Simulation summary

According to SevenNet-l3i5 (machine-learned potential), monoclinic RbK₂SnSb₃ [#8] has a G_Hill of 5.07 GPa, a modulus of elasticity (Hill average) of 13.38 GPa, a VRH Poisson's ratio of 0.320, an aggregate compressional wave velocity V_P of 2.257 km s⁻¹, a transverse acoustic velocity v_T in polycrystalline form of 1.161 km s⁻¹ and a Debye temperature from elastic constants of 112.4 K.

At the DFT-PBEsol level, orthorhombic NbW₃Mo₂ [#74] (remark: without LO-TO splitting) shows a maximum zone-center phonon frequency (no LO-TO splitting) of 265 cm⁻¹.